Formula	Symmetry	Functional	Volume [Å³/atom]
strontium yttrium tin nitride Sr₂YSnN₃	P2₁/m, monoclinic	r2SCAN meta-GGA	19.2